DFT results

GGA-PBE run on CaZn5 (P6/mmm, #191) finished: average DOS within approximately ±0.2 eV of the Fermi level = 0.328 states/eV per atom
r²SCAN+D3(BJ) run on LaPb3 (Pm-3m, #221), at a pressure of 2 GPa finished: average DOS within approximately ±0.2 eV of the Fermi level = 0.617 states/eV per atom